| Formula | Symmetry | System | Method | Ionization potential [eV] |
|---|---|---|---|---|
| ScAsSe | Pnma, No. 62 | (001) slab, outermost layer Sc, subsurface Se, from the bulk band edges | hybrid DFT (HSE06) | 5.23 |
| Sr8N4S | F-43m | (311) surface, ending in half a plane of Sr over Sr and Sr, from the bulk band edges | hybrid DFT (HSE06) | 2.40 |
| Ag2MnCr2Se6 | C2/m, No. 12 | (010) slab, outermost layer CrSe2, subsurface Ag, from the bulk band edges | DFT (r2SCAN) | 5.18 |
| AgIn3As2S2 | P-4m2, No. 115 | (112) slab, outermost layer S (out of AsS), subsurface In, As (out of AsS) and AgIn, from the bulk band edges | r2SCAN+rVV10 | 5.70 |
| delafossite CuScO2 | R-3m, No. 166 | (01-15) slab, outermost layer half a plane of Cu, subsurface ScO2, from the bulk band edges | hybrid DFT (HSE06) | 5.16 |
| CsSbSe2 | P2_1/c, No. 14 | (100) slab, outermost layer CsSe, subsurface Se, from the bulk band edges | hybrid DFT (HSE06) | 4.44 |
| Zn2SnGeN4 | I-4, No. 82 | (001) slab, outermost layer Zn (out of ZnSn), subsurface 2 N, from the bulk band edges | hybrid DFT (HSE06) | 5.19 |
| InTeS | P21/c | (010) surface, ending in InTe over 2 S, from the bulk band edges | r2SCAN+rVV10 | 4.87 |
| MgGa2SiAs4 | I-42m | (001) surface, ending in half a plane of Ga over 2 As, from the bulk band edges | hybrid DFT (HSE06) | 5.25 |
| K4ZnBi2 | C2221 | (010) surface, ending in half a plane of K over K2Zn, from the bulk band edges | r2SCAN+rVV10 | 2.48 |
| α-CoC4N6 | - | (100) slab, outermost layer N (out of 3 N), subsurface half a plane of C, 2 N (out of 3 N) and Co, from the bulk band edges | hybrid DFT (HSE06) | 7.74 |
| Ti6Ga2O | Fm-3m, No. 225 | (111) slab, outermost layer Ti3Ga, subsurface Ti3Ga, from the bulk band edges | hybrid DFT (HSE06) | 4.67 |
| CuBSeS | Cc, No. 9 | (221) slab, outermost layer CuS, subsurface CuB2SeS, from the bulk band edges | DFT (r2SCAN) | 5.14 |
| Ba3Ga4O9 | P-1 | (010) surface, ending in Ba over O, from the bulk band edges | DFT (r2SCAN) | 4.46 |
| HP2-SiS2 | P2_1/c, No. 14 | (10-1) slab, outermost layer Si, subsurface 4 S, from the bulk band edges | hybrid DFT (HSE06) | 7.67 |
| LuBiO3 | Pnma, No. 62 | (001) slab, outermost layer 2 O, subsurface O, from the bulk band edges | DFT (r2SCAN) | 5.05 |